First-principles data

When a single V adatom on W(100) is calculated with transition-state theory on PBEsol with r2SCAN+rVV10's prefactor (remark: the same calculation in r2SCAN+rVV10 missed its lab check on barriers), the single-path hopping rate in the second most favourable direction at 25 °C is 2e-21 s⁻¹, the single-path hopping rate in the second most favourable direction at 100 °C is 1.2e-14 s⁻¹, the single-path hopping rate in the second most favourable direction at 250 °C is 6.7e-07 s⁻¹ and the single-path hopping rate in the second most favourable direction at 400 °C is 0.013 s⁻¹. When an isolated Si adatom on Mo(211) is calculated with transition-state theory on r2SCAN+rVV10 (remark: this method missed its lab check on barriers; the slab's magnetism may be an artefact), the single-path hopping rate in the second most favourable direction at 25 °C is 2.7e-21 s⁻¹, the single-path hopping rate in the second most favourable direction at 100 °C is 1.3e-14 s⁻¹, the single-path hopping rate in the second most favourable direction at 250 °C is 5.4e-07 s⁻¹ and the single-path hopping rate in the second most favourable direction at 400 °C is 0.0090 s⁻¹. We ran transition-state theory on HSE06//r2SCAN+rVV10 with r2SCAN+rVV10's prefactor on a single S adatom on clean InP(110) (remark: the same calculation in r2SCAN+rVV10 missed its lab check on barriers; probably depends on the cell's size) and found that its single-path hopping rate in the second most favourable direction at 25 °C is 2.5e-06 s⁻¹, its single-path hopping rate in the second most favourable direction at 100 °C is 0.011 s⁻¹, its single-path hopping rate in the second most favourable direction at 250 °C is 170 s⁻¹ and its single-path hopping rate in the second most favourable direction at 400 °C is 35000 s⁻¹. We ran transition-state theory on RPBE with r2SCAN+rVV10's prefactor on a lone Co adatom on two epitaxial Rh monolayers strained to the in-plane lattice of the underlying Cu(111) (remark: not checked against measurements; probably depends on the cell's size; the added element's arrangement is assumed; only a scale, as the barrier is under 3 kT) and found that its single-path hopping rate in the second most favourable direction at 400 °C is 2.3e+11 s⁻¹.